Simulation summary

* amorphous In-Ga oxide (In:Ga = 1:5), O atom (bonded to 1 In and 2 Ga; 2.98 Å from the defect) at an O vacancy holding two H (charge +2; as one H on metal and a hydroxyl; the missing O was bonded to 3 Ga; nearest metals Ga at 1.8 Å, Ga at 2.1 Å, Ga at 2.1 Å, Ga at 3.1 Å and Ga at 3.6 Å): LAK on r²SCAN geometries (remark: such values missed their lab check; a learned potential made the glass) NQCC C_Q for ¹⁷O 6.13 MHz
* a-In-Zn-O (cation ratio In:Zn = 5:1), O atom (bonded to 4 In at 2.14 to 2.29 Å), quenched structure 3, no defects: HSE06 on r²SCAN geometries (remark: such values missed their lab check; a learned potential made the glass) NQCC C_Q for ¹⁷O 1.68 MHz
* a-In-Ga-O (cation ratio In:Ga = 2:1), O atom (bonded to 4 In at 2.12 to 2.36 Å), quenched structure 7, no defects: HSE06 on r²SCAN geometries (remark: such values missed their lab check; a learned potential made the glass) NQCC C_Q for ¹⁷O 2.64 MHz
* a-Ga-Zn-O (cation ratio Ga:Zn = 2:1), O atom (bonded to 1 Ga and 2 Zn; 2.94 Å from the defect) at an O vacancy (charge +2; the missing O was bonded to 2 Ga and 1 Zn; nearest metals Ga at 1.9 Å, Ga at 2.2 Å, Zn at 2.5 Å, Ga at 3.4 Å and Ga at 3.5 Å): LAK on r²SCAN geometries (remark: such values missed their lab check; a learned potential made the glass) NQCC C_Q for ¹⁷O 4.78 MHz
* a-In-Ga-O (cation ratio In:Ga = 1:2), O atom (bonded to 3 Ga; 2.79 Å from the defect) at an O vacancy (charge 0; the missing O was bonded to 3 Ga; nearest metals Ga at 1.6 Å, Ga at 1.7 Å, Ga at 2.3 Å, Ga at 2.9 Å and Ga at 3.1 Å): LAK on r²SCAN geometries (remark: such values missed their lab check; a learned potential made the glass) NQCC C_Q for ¹⁷O 5.23 MHz
* a-In-Ga-O (cation ratio In:Ga = 1:1), O atom (bonded to 3 In and 1 Ga; 3.95 Å from the defect) at interstitial H (charge +1; as a hydroxyl; nearest metals Ga at 2.5 Å, In at 2.6 Å, Ga at 2.6 Å, Ga at 2.7 Å and In at 2.8 Å): HSE06 on r²SCAN geometries (remark: such values missed their lab check; a learned potential made the glass; includes a lasting rearrangement of the glass) NQCC C_Q for ¹⁷O -2.33 MHz
* a-Ga-Zn-O (cation ratio Ga:Zn = 1:1), O atom (bonded to 2 Ga and 1 Zn at 1.80 to 1.96 Å), quenched structure 8, no defects: HSE06 on r²SCAN geometries (remark: such values missed their lab check; a learned potential made the glass) NQCC C_Q for ¹⁷O 3.96 MHz
* amorphous mixed oxide of indium, gallium and zinc in the atomic proportions 10:1:1, O atom (bonded to 3 In; 2.77 Å from the defect) at two interstitial H from a split H2 (charge 0; as one H on metal and a hydroxyl; the metals nearest to either H are In at 1.9 Å, In at 2.0 Å, In at 2.5 Å, In at 2.6 Å and In at 2.7 Å): HSE06 on r²SCAN geometries (remark: such values missed their lab check; a learned potential made the glass) NQCC C_Q for ¹⁷O 5.28 MHz
* amorphous mixed oxide of indium, gallium and zinc in the atomic proportions 3:1:1, O atom (bonded to 1 In and 2 Ga; 3.21 Å from the defect) at interstitial H (charge -1; as a hydroxyl; nearest metals Ga at 2.4 Å, Zn at 2.5 Å, In at 2.6 Å, In at 2.8 Å and In at 2.9 Å): LAK on r²SCAN geometries (remark: such values missed their lab check; a learned potential made the glass; it may ionize in a larger cell; metals trap two of the electrons, and in HSE06 such forms are almost never as stable as charge +1; includes a lasting rearrangement of the glass) NQCC C_Q for ¹⁷O 4.28 MHz
* amorphous In-Zn oxide (In:Zn = 1:1), O atom (neighbours Zn at 1.94 Å (which has 3 O), Zn at 2.00 Å (4 O), In at 2.21 Å (6 O), In at 2.25 Å (6 O); 2.89 Å from the defect) at an O vacancy holding two H (charge 0; as two H on metals; the missing O was bonded to 3 In; nearest metals In at 1.9 Å, In at 2.3 Å, In at 2.4 Å, Zn at 3.2 Å and Zn at 3.3 Å): HSE06 on r²SCAN geometries (remark: such values missed their lab check; a learned potential made the glass; includes a lasting rearrangement of the glass) NQCC C_Q for ¹⁷O 1.38 MHz, η (EFG) 0.85
* amorphous mixed oxide of indium, gallium and zinc in the atomic proportions 4:1:1, O atom (bonded to 3 In and 1 Ga; 3.14 Å from the defect) at an O vacancy holding one H (charge +1; as H on metal; the missing O was bonded to 2 In and 1 Ga; nearest metals Ga at 1.7 Å, In at 2.4 Å, In at 2.6 Å, In at 3.3 Å and In at 3.6 Å): HSE06 on r²SCAN geometries (remark: such values missed their lab check; a learned potential made the glass; the sign means little, as η is near 1) NQCC C_Q for ¹⁷O 2.05 MHz
* a-In-Zn-O (cation ratio In:Zn = 1:5), O atom (bonded to 1 In and 2 Zn at 1.89 to 2.07 Å), quenched structure 4, no defects: r2SCAN (remark: such values missed their lab check; a learned potential made the glass; the sign means little, as η is near 1) NQCC C_Q for ¹⁷O 3.30 MHz, η (EFG) 0.90
* a-Ga-Zn-O (cation ratio Ga:Zn = 5:1), O atom (bonded to 3 Ga at 1.78 to 2.09 Å), quenched structure 7, no defects: HSE06 on r²SCAN geometries (remark: such values missed their lab check; a learned potential made the glass) NQCC C_Q for ¹⁷O 5.47 MHz
* a-Ga-Zn-O (cation ratio Ga:Zn = 1:2), O atom (bonded to 1 Ga and 2 Zn; 3.57 Å from the defect) at an O vacancy holding two H (charge +2; as one H on metal and a hydroxyl; the missing O was bonded to 1 Ga and 3 Zn; nearest metals Ga at 1.7 Å, Zn at 2.3 Å, Zn at 2.8 Å, Zn at 3.0 Å and Zn at 3.4 Å): HSE06 on r²SCAN geometries (remark: such values missed their lab check; a learned potential made the glass) NQCC C_Q for ¹⁷O -3.69 MHz
* amorphous mixed oxide of indium, gallium and zinc in the atomic proportions 1:4:1, O atom (bonded to 1 In, 1 Ga and 1 Zn; 3.45 Å from the defect) at an O vacancy holding two H (charge +2; as one H on metal and a hydroxyl; the missing O was bonded to 1 In, 1 Ga and 1 Zn; nearest metals Ga at 2.1 Å, Zn at 2.2 Å, In at 2.7 Å, Ga at 2.8 Å and Zn at 3.1 Å): LAK on r²SCAN geometries (remark: such values missed their lab check; a learned potential made the glass) NQCC C_Q for ¹⁷O 5.11 MHz
* a-In-Zn-O (cation ratio In:Zn = 2:1), O atom (bonded to 1 In and 2 Zn; 1.99 Å from the defect) at interstitial H (charge -1; as a hydroxyl; nearest metals Zn at 2.4 Å, Zn at 2.6 Å, In at 2.7 Å, In at 2.8 Å and In at 2.8 Å): HSE06 on r²SCAN geometries (remark: such values missed their lab check; a learned potential made the glass; it may ionize in a larger cell; metals trap two of the electrons, and in HSE06 such forms are almost never as stable as charge +1) NQCC C_Q for ¹⁷O -5.36 MHz
* amorphous In-Ga-Zn oxide (In:Ga:Zn = 1:1:4), O atom (bonded to 1 Ga and 2 Zn at 1.85 to 1.93 Å), defect-free, quenched sample 5: HSE06 on r²SCAN geometries (remark: such values missed their lab check; a learned potential made the glass) NQCC C_Q for ¹⁷O 4.34 MHz
* amorphous InGaZnO4 generated with a cooling rate of 3 K/ps, O atom (bonded to 2 In and 1 Ga; 3.64 Å from the defect) at interstitial H (charge -1; as a hydroxyl; nearest metals Ga at 2.4 Å, Ga at 2.4 Å, Zn at 2.6 Å, Ga at 3.2 Å and Ga at 3.3 Å): LAK on r²SCAN geometries (remark: such values missed their lab check; a learned potential made the glass; it may ionize in a larger cell; metals trap two of the electrons, and in HSE06 such forms are almost never as stable as charge +1) NQCC C_Q for ¹⁷O 3.48 MHz
* amorphous mixed oxide of indium, gallium and zinc in the atomic proportions 3:2:1, O atom (bonded to 2 Ga and 1 Zn; 3.53 Å from the defect) at an O vacancy holding one H (charge -1; as H on metal; the missing O was bonded to 2 In, 1 Ga and 1 Zn; nearest metals Ga at 1.6 Å, In at 2.1 Å, In at 2.2 Å, Zn at 2.9 Å and Zn at 3.0 Å): r2SCAN (remark: such values missed their lab check; a learned potential made the glass; it may ionize in a larger cell; metals trap two of the electrons, and in HSE06 such forms are almost never as stable as charge +1) NQCC C_Q for ¹⁷O 5.44 MHz, η (EFG) 0.34
* amorphous mixed oxide of indium, gallium and zinc in the atomic proportions 1:3:6, O atom (bonded to 1 In, 1 Ga and 1 Zn; 2.49 Å from the defect) at interstitial H (charge -1; as H on metal; nearest metals Zn at 1.6 Å, Zn at 1.8 Å, Ga at 2.5 Å, Zn at 3.1 Å and In at 3.2 Å): r2SCAN (remark: such values missed their lab check; a learned potential made the glass; usually not the lowest form at this charge) NQCC C_Q for ¹⁷O 5.81 MHz, η (EFG) 0.80
* amorphous mixed oxide of indium, gallium and zinc in the atomic proportions 1:2:1, O atom (bonded to 1 In, 2 Ga and 1 Zn; 3.58 Å from the defect) at interstitial H (charge -1; as a hydroxyl; nearest metals In at 2.5 Å, Zn at 2.6 Å, In at 2.7 Å, In at 2.7 Å and Zn at 2.8 Å): LAK on r²SCAN geometries (remark: such values missed their lab check; a learned potential made the glass; it may ionize in a larger cell; metals trap two of the electrons, and in HSE06 such forms are almost never as stable as charge +1; includes a lasting rearrangement of the glass) NQCC C_Q for ¹⁷O 2.70 MHz
* amorphous mixed oxide of indium, gallium and zinc in the atomic proportions 2:1:3, O atom (bonded to 1 In and 3 Zn; 2.68 Å from the defect) at an O vacancy with one H 2.2 Å away (charge -1; as H on metal; the missing O was bonded to 1 Ga and 2 Zn; the metals nearest to the vacant site are In at 1.6 Å, In at 1.8 Å, Ga at 2.5 Å, Zn at 2.6 Å and Zn at 3.2 Å): HSE06 on r²SCAN geometries (remark: such values missed their lab check; a learned potential made the glass; the structure isn't a minimum in HSE06; metals trap two of the electrons, and in HSE06 such forms are almost never as stable as charge +1; includes a lasting rearrangement of the glass; the sign means little, as η is near 1) NQCC C_Q for ¹⁷O 2.06 MHz
* amorphous mixed oxide of indium, gallium and zinc in the atomic proportions 2:3:1, O atom (bonded to 3 Ga; 3.03 Å from the defect) at an O vacancy with one H 2.5 Å away (charge -1; as H on metal; the missing O was bonded to 2 Ga and 1 Zn; the metals nearest to the vacant site are Ga at 1.4 Å, Zn at 1.6 Å, Ga at 2.9 Å, Ga at 3.4 Å and Zn at 3.4 Å): LAK on r²SCAN geometries (remark: such values missed their lab check; a learned potential made the glass; metals trap two of the electrons, and in HSE06 such forms are almost never as stable as charge +1) NQCC C_Q for ¹⁷O 3.84 MHz
* amorphous mixed oxide of indium, gallium and zinc in the atomic proportions 4:2:3, O atom (bonded to 2 In and 2 Zn; 3.18 Å from the defect) at an O vacancy holding one H (charge -1; as H on metal; the missing O was bonded to 1 In, 1 Ga and 2 Zn; nearest metals Ga at 1.7 Å, Zn at 1.9 Å, Zn at 1.9 Å, In at 2.6 Å and Ga at 3.2 Å): LAK on r²SCAN geometries (remark: such values missed their lab check; a learned potential made the glass; metals trap two of the electrons, and in HSE06 such forms are almost never as stable as charge +1) NQCC C_Q for ¹⁷O 2.33 MHz
* amorphous Ga2O3, O atom (bonded to 3 Ga; 3.76 Å from the defect) at an O vacancy (charge 0; the missing O was bonded to 4 Ga; nearest metals Ga at 2.0 Å, Ga at 2.1 Å, Ga at 2.3 Å, Ga at 2.3 Å and Ga at 3.1 Å): LAK on r²SCAN geometries (remark: such values missed their lab check; a learned potential made the glass) NQCC C_Q for ¹⁷O 4.51 MHz
* a-In-Zn-O (cation ratio In:Zn = 1:2), O atom (bonded to 3 In and 1 Zn at 1.99 to 2.27 Å), quenched structure 6, no defects: r2SCAN (remark: such values missed their lab check; a learned potential made the glass) NQCC C_Q for ¹⁷O -1.92 MHz, η (EFG) 0.70
* a-In-Zn-O (cation ratio In:Zn = 1:3), O atom (bonded to 4 Zn; 2.81 Å from the defect) at an O vacancy holding two H (charge +2; as one H on metal and a hydroxyl; the missing O was bonded to 4 Zn; nearest metals Zn at 1.9 Å, Zn at 1.9 Å, Zn at 2.1 Å, Zn at 3.2 Å and Zn at 3.4 Å): LAK on r²SCAN geometries (remark: such values missed their lab check; a learned potential made the glass) NQCC C_Q for ¹⁷O -2.44 MHz
* amorphous In-Ga-Zn oxide (In:Ga:Zn = 1:3:2), O atom (bonded to 1 In, 1 Ga and 1 Zn; 2.96 Å from the defect) at an O vacancy (charge +2; the missing O was bonded to 2 Ga and 1 Zn; nearest metals Ga at 1.9 Å, Zn at 2.6 Å, Ga at 2.6 Å, Ga at 3.3 Å and Zn at 3.4 Å): LAK on r²SCAN geometries (remark: such values missed their lab check; a learned potential made the glass) NQCC C_Q for ¹⁷O 4.44 MHz
* amorphous mixed oxide of indium, gallium and zinc in the atomic proportions 2:1:2, O atom (of a hydroxyl; neighbours Ga at 1.99 Å (which has 4 O), In at 2.25 Å (5 O), In at 2.30 Å (6 O); H at 1.025 Å; 1.02 Å from the defect) at interstitial H (charge -1; as a hydroxyl; nearest metals In at 2.6 Å, In at 2.7 Å, Ga at 2.7 Å, In at 2.8 Å and In at 3.0 Å): r2SCAN (remark: such values missed their lab check; a learned potential made the glass; it may ionize in a larger cell; metals trap two of the electrons, and in HSE06 such forms are almost never as stable as charge +1; includes a lasting rearrangement of the glass) NQCC C_Q for ¹⁷O -3.19 MHz, η (EFG) 0.80